reactant complex for gas-phase oxidative addition of HCl to Mo(C6H6)(CO)2 to give MoH(C6H6)Cl(CO)2, total electron spin 0 | PW6B95-D3(BJ)//ωB97X-D3(BJ) (remark: not checked against measurements) | ΔH(298 K) relative to separated reactants -55.1 kJ/mol
the product complex of the gas-phase protolysis Co(CH2CHCH2)(CO)3 + HI → CoI(CO)3 + CH3CHCH2, singlet | PBE0-D3(BJ)//ωB97X-D3(BJ) (remark: not checked against measurements) | ΔH(298 K) relative to separated reactants -101.6 kJ/mol
intermediate of the gas-phase ligand exchange Ir(EtCp)(CO)2 + AlH3 → IrH(CO)2 + AlH2(EtCp), singlet state, old and new bonds both present | ωB97M-V//ωB97X-D3(BJ) (remark: not checked against measurements) | ΔH(298 K) relative to separated reactants -54.6 kJ/mol
product complex of the gas-phase protolysis Al(CH3CH(CH3)O)(CH3)2 + CH3SH → Al(CH3S)(CH3)2 + CH3CH(CH3)OH, total electron spin 0 | PW6B95-D3(BJ)//ωB97X-D3(BJ) (remark: not checked against measurements) | ΔH(298 K) relative to separated reactants -58.2 kJ/mol
product-side complex of the gas-phase protolysis Nb(N(CH3)2)5 + HCl = Nb(N(CH3)2)4Cl + HN(CH3)2, total electron spin 0 | PW6B95-D3(BJ)//ωB97X-D3(BJ) (remark: not checked against measurements) | ΔH(298 K) relative to separated reactants -149.6 kJ/mol
reactant-side complex along the gas-phase abstraction path from SnCl2 + SiCl3 to SnCl + SiCl4, multiplicity = 2 | ωB97M-V//ωB97X-D3(BJ) (remark: not checked against measurements) | ΔH(298 K) relative to separated reactants -77.6 kJ/mol
bound adduct of Al(N(CH3)2)3 and O that precedes the gas-phase abstraction to Al(CH3NCH2)(N(CH3)2)2 + OH, spin triplet | ωB97M-V//ωB97X-D3(BJ) (remark: not checked against measurements) | ΔH(298 K) relative to separated reactants -207.9 kJ/mol
InH2(CH3)···BH2CH3 product complex formed by gas-phase ligand exchange between InH(CH3)2 and BH3, total electron spin 0 | r²SCAN-D4//ωB97X-D3(BJ) (remark: not checked against measurements) | ΔH(298 K) relative to separated reactants -157.9 kJ/mol
the product complex of the gas-phase abstraction ReF6 + SiCl3 → ReF5 + SiCl3F, triplet | r²SCAN-D4//ωB97X-D3(BJ) (remark: not checked against measurements; strong spin-orbit coupling is left out) | ΔH(298 K) relative to separated reactants -259.3 kJ/mol
exit-channel complex of the protolysis ReF6(g) + N2H4(g) → Re(NH2NH)F5(g) + HF(g), multiplicity = 2 | ωB97M-V//ωB97X-D3(BJ) (remark: not checked against measurements; spin-contaminated; strong spin-orbit coupling is left out) | ΔH(298 K) relative to separated reactants -127.9 kJ/mol
MoH3Cl···AlH2Cl product complex formed by gas-phase ligand exchange between MoH2Cl2 and AlH3, spin triplet | PW6B95-D3(BJ)//ωB97X-D3(BJ) (remark: not checked against measurements) | ΔH(298 K) relative to separated reactants -177.8 kJ/mol
product complex of the gas-phase ligand exchange Sc(MeCp)3 + AlCl3 → Sc(MeCp)2Cl + Al(MeCp)Cl2, total electron spin 0 | PBE0-D3(BJ)//ωB97X-D3(BJ) (remark: not checked against measurements) | ΔH(298 K) relative to separated reactants -189.9 kJ/mol
product complex of the gas-phase abstraction MoH2(EtCp)2 + H → MoH(EtCp)2 + H2, multiplicity = 2 | PW6B95-D3(BJ)//ωB97X-D3(BJ) (remark: not checked against measurements) | ΔH(298 K) relative to separated reactants -155.1 kJ/mol
gas-phase pre-insertion complex of SiHCl3 and GeH2 leading to GeH3SiCl3, total electron spin 0 | r²SCAN-D4//ωB97X-D3(BJ) (remark: not checked against measurements) | ΔH(298 K) relative to separated reactants -34.0 kJ/mol
exit-channel complex of the protolysis NbH3Cl2(g) + H2(g) → NbH4Cl(g) + HCl(g), total electron spin 0 | r²SCAN-D4//ωB97X-D3(BJ) (remark: not checked against measurements) | ΔH(298 K) relative to separated reactants 156.4 kJ/mol
the product complex of the gas-phase ligand exchange Pt(CH3)2(CO)2 + AlH3 → PtH(CH3)(CO)2 + AlH2(CH3), singlet | ωB97M-V//ωB97X-D3(BJ) (remark: not checked against measurements) | ΔH(298 K) relative to separated reactants -91.9 kJ/mol